Simulation summary

We ran rev-vdW-DF2//r2SCAN+rVV10 on HfCl4 adsorbed on a full inhibitor layer of benzoic acid (bound by PhCOOH + OH* → C7H5O2* + H2O; 3.4 per nm²) on amorphous SiO2 with 4.1 OH per nm² (1.45 nm² cell) (remark: not checked against measurements; one patch of a glass that a learned potential made; the slab has a lower form) and found that its energy change on adsorption of the intact molecule (negative if bound) is -0.77 eV.